{"compound": "Co2NbTa3", "space_group": "No. 42", "method": "HSE06", "min. optical phonon freq. at Γ (imag. as negative) [cm-1]": 83.85}
{"compound": "InAuNiPd", "space_group": "No. 47", "system": "(001)-plane biaxial strain: -3%", "method": "SevenNet-0 (machine-learned potential)", "remark": "doubtful: it relaxed to a cell whose proportions differ from the given one's by over 8%", "min. optical phonon freq. at Γ (imag. as negative) [cm-1]": 42.13}
{"compound": "Ti3Pd5", "space_group": "P4/mmm", "system": "-1.5% biaxial strain in the (001) plane", "method": "r2SCAN", "min. optical phonon freq. at Γ (imag. as negative) [cm-1]": 68.43}
{"compound": "Bi2Se2IBr", "space_group": "No. 6", "system": "uniaxial [001] strain of +1.6%", "method": "r2SCAN+D3(BJ)", "min. optical phonon freq. at Γ (imag. as negative) [cm-1]": 38.00}
{"compound": "KGeAs", "space_group": "R3m", "method": "PET-OMat-S (machine-learned potential)", "min. optical phonon freq. at Γ (imag. as negative) [cm-1]": 84.34}
{"compound": "ZnMgLi2As2", "space_group": "No. 115", "method": "BEEF-vdW", "min. optical phonon freq. at Γ (imag. as negative) [cm-1]": -203.1}
{"compound": "Ti2N2O", "space_group": "No. 36", "method": "PET-OMAD-S (machine-learned potential)", "min. optical phonon freq. at Γ (imag. as negative) [cm-1]": 125.0, "κl,avg (300 K) [W m⁻¹ K⁻¹]": 8.107, "Tr(κL)/3 at 300 K with zero isotopic mass variance [W m⁻¹ K⁻¹]": 8.143}
{"compound": "CuIn2Pd5", "space_group": "No. 139", "method": "SevenNet-0 (machine-learned potential)", "min. optical phonon freq. at Γ (imag. as negative) [cm-1]": 42.66}